First-principles data

According to HSEsol, a neutral Cu vacancy in AuCu (Pmma) (32-atom cell) has a density of states within about 0.4 eV of the Fermi energy of 0.214 states/eV per atom.

According to DFT (PBEsol), a neutral missing Al atom (5-fold site) in La2CuGa4Al3 (P-4m2) (30-atom supercell) (remark: doubtful: the average over energy may be far from the value at the Fermi level itself, and can even change the other way) has a density of states within about 0.4 eV of the Fermi energy of 0.307 states/eV per atom.

At the r²SCAN+SOC level, La6As2SeS3 (C2/m) shows a density of states within about 0.4 eV of the Fermi energy of 0.453 states/eV per atom.

According to r²SCAN+SOC, Co-site Nb in A15 V3Co (substituted fraction x = 1/8) has a density of states within about 0.4 eV of the Fermi energy of 0.929 states/eV per atom.

According to DFT (PBEsol), YPb3 (Pm-3m) has a density of states within about 0.4 eV of the Fermi energy of 0.543 states/eV per atom.

At the vdW-DF2 level, Ga substituting for Sb in SrAgCu2Sb2 (P-3m1) (1 in 8) shows a density of states within about 0.4 eV of the Fermi energy of 0.372 states/eV per atom.

At the DFT (PBEsol) level, LaPt4Al3 (R-3m) shows a density of states within about 0.4 eV of the Fermi energy of 0.310 states/eV per atom.

At the DFT (PBEsol) level, N-site H in Ca4Pd2N (I4/mmm) (substituted fraction x = 1/5) shows a density of states within about 0.4 eV of the Fermi energy of 0.443 states/eV per atom.

At the rMS-RPBEl level, TaMoS3Te (P2/m) shows a density of states within about 0.4 eV of the Fermi energy of 0.455 states/eV per atom.

At the mBEEF level, P substituting for As in BaPt2As2 (I4/mmm) (1 in 10) shows a density of states within about 0.4 eV of the Fermi energy of 0.437 states/eV per atom.

At the DFT (r2SCAN) level, Hf substituting for Nb in C14 NbCo2 (P63/mmc) (1 in 12) shows a density of states within about 0.4 eV of the Fermi energy of 1.180 states/eV per atom, a spin polarization around the Fermi energy of -19.40 %, a cell spin magnetic moment of 42.04 μ_B and a largest local magnetic moment (spin contribution) of 1.778 μ_B.

According to DFT (r2SCAN), Nb4Al3 (Cmmm) has a density of states within about 0.4 eV of the Fermi energy of 0.756 states/eV per atom.

According to DFT (PBEsol), Ag-site Zn (next to 12 Ag) in Ag3Cu2 (P4/mmm) (substituted fraction x = 1/24) has a density of states within about 0.4 eV of the Fermi energy of 0.280 states/eV per atom.

According to DFT (PBEsol), Mg12RhIn3 (P4/mmm) has a density of states within about 0.4 eV of the Fermi energy of 0.401 states/eV per atom.

According to vdW-DF2, W2Mo2RuRhCo10 (Imm2) has a density of states within about 0.4 eV of the Fermi energy of 0.883 states/eV per atom, a spin polarization around the Fermi energy of -0.45 % and a largest local magnetic moment (spin contribution) of 0.348 μ_B.

At the HSE03 level, Y3Sc2Sb3 (P6_3/mcm) shows a density of states within about 0.4 eV of the Fermi energy of 0.679 states/eV per atom, a polycrystalline shear modulus in the Voigt-Reuss-Hill approximation of 43.64 GPa, an E_VRH of 109.3 GPa, an elastic constant C11 of 140.5 GPa, an elastic constant C12 of 64.35 GPa and an elastic constant C13 of 27.36 GPa.

At the DFT (r2SCAN) level, a neutral Ni vacancy (next to 8 Ni and 4 Ti) in TiNi5Cu2 (I4/mmm) (32-atom cell) shows a density of states within about 0.4 eV of the Fermi energy of 0.802 states/eV per atom.

At the DFT (PBEsol) level, ordered AlAs0.8Sb0.2 (C2/m) shows a density of states within about 0.4 eV of the Fermi energy of 0.345 states/eV per atom.

According to optB88-vdW, a neutral N interstitial in MgRh4Ge6 (I-42m) (33-atom cell) has a density of states within about 0.4 eV of the Fermi energy of 0.238 states/eV per atom.

According to DFT (PBEsol), a neutral Ti-on-Co antisite defect in Ti2CrCo (P4/mmm) (32-atom supercell) has a density of states within about 0.4 eV of the Fermi energy of 1.016 states/eV per atom.

According to DFT (r2SCAN), Ga substituting for Au (site 2 of 4) in Au4AgCu2Sn5 (P3m1) (1 in 12) has a density of states within about 0.4 eV of the Fermi energy of 0.366 states/eV per atom.

According to DFT (PBEsol), Pt-site Ta in L12 PtCu3 (substituted fraction x = 1/8) has a density of states within about 0.4 eV of the Fermi energy of 0.451 states/eV per atom.

At the r²SCAN+rVV10 level, O-site P in quadruple perovskite LaRu4Cu3O12 (substituted fraction x = 1/24) shows a density of states within about 0.4 eV of the Fermi energy of 0.670 states/eV per atom.

At the SCAN+rVV10 level, Ag-site Pt in Ag2Cu3Al8 (Cmmm) (substituted fraction x = 1/4) shows a density of states within about 0.4 eV of the Fermi energy of 0.252 states/eV per atom.

According to DFT (LDA), S-site As (next to 3 Mo) in MoTaS4 (P-6m2) (substituted fraction x = 1/16) has a density of states within about 0.4 eV of the Fermi energy of 0.507 states/eV per atom.

At the r²SCAN+SOC level, Ti-site Sb in cubic Laves phase TiCr2 (25% Sb-doped) shows a density of states within about 0.4 eV of the Fermi energy of 0.619 states/eV per atom.

At the mBEEF level, Mo2GaB (P6_3/mmc) shows a density of states within about 0.4 eV of the Fermi energy of 0.440 states/eV per atom.

At the r²SCAN+D3(BJ)-ATM level, a neutral missing As atom (site 1 of 3) in La2AgCu3As4 (P-4m2) (30-atom supercell) shows a density of states within about 0.4 eV of the Fermi energy of 0.204 states/eV per atom.

According to HISS, Te-site I in La2AsTe (R3m) (substituted fraction x = 1/13) has a density of states within about 0.4 eV of the Fermi energy of 0.441 states/eV per atom.

According to DFT (r2SCAN), Ag-site Pt in Ru6IrAg (P4/mmm) (substituted fraction x = 1/4) has a density of states within about 0.4 eV of the Fermi energy of 1.092 states/eV per atom.

At the AM05 level, Pd5CuSe8 (I-4m2) shows a density of states within about 0.4 eV of the Fermi energy of 0.508 states/eV per atom.

According to MS-PBEl, N-site Cl (next to 4 Nb, 1 Ti and 1 Zr) in Zr2TiNbN4 (P4mm) (substituted fraction x = 1/16) has a density of states within about 0.4 eV of the Fermi energy of 0.401 states/eV per atom.